{"formula": "InGaZnO4 (amorphous, low density, 4.75 g/cm³)", "case": "Zn atom (neighbours O at 1.96, 1.97, 2.02 and 2.11 Å; nearest metal Zn at 2.99 Å; 4.05 Å from the defect) at an O vacancy (charge +1; the missing O was bonded to 1 In, 1 Ga and 1 Zn; nearest metals In at 1.8 Å, Zn at 2.0 Å, Ga at 2.8 Å, In at 3.6 Å and Zn at 4.0 Å)", "xc": "DFT (r2SCAN)", "remark": "a learned potential made the glass; this form is never the stable one in HSE06", "s-channel spin population in the atom's projector augmented-wave sphere [electrons]": -0.001, "p-orbital spin population in the atom's PAW sphere [electrons]": -0.001, "d-projected spin population within the atomic PAW sphere [electrons]": 0.001}